Computed values

As measured, AlN (F-43m) has a = 4.373 Å (zincblende). As measured, AlN (P63mc) has a density of 3.3 g/cm³ (ceramic, AlN > 97%). According to DFT (PBEsol), zinc-blende aluminium nitride has a unit cell dimension a of 4.378 Å, a mass per unit volume of 3.245 g cm⁻³ and an average nearest-neighbour interatomic distance of 1.896 Å.
At the DFT (PBE) level, VSi (Amm2) shows a maximum first-shell Si–neighbour separation r_max of 2.990 Å.
According to rev-vdW-DF2, Ge2As2Te5 (P-3m1) (+2% biaxial strain in the (0001) plane) has a strain perpendicular to the (0001) plane of -2.208 %.
Measurements on unstrained Ti3C2Ge (MAX phase, P63/mmc) find a band gap of 0 eV (a metal, no gap). According to DFT (PBE), 312 MAX phase Ti3C2Ge (+1.5% biaxial strain in the (0001) plane) has a calculated bandgap energy of 0.00 eV.
According to LAK, rock-salt zirconium mononitride has an average DOS within approximately ±0.2 eV of the Fermi level of 0.319 states/eV per atom and a mean Fermi velocity ⟨vF⟩ of 10.55 10⁵ m/s.
According to PBE+D3, AlB3P4 (P-6m2) has an average volume per atom of 18.6 Å³ per atom.
According to DFT (PBE), ordered SnS0.2Te0.8 (I4/mmm) (+1.5% uniaxial strain along [001], other dimensions held) has a strain energy per atom of 2.078 meV atom⁻¹ and a uniaxial tensile stress (negative in compression) of 1.359 GPa.
According to DFT (PBE), Pd3FeSn2 (Pnma) has a total magnetic moment per atom of 0.00 Bohr magnetons per atom.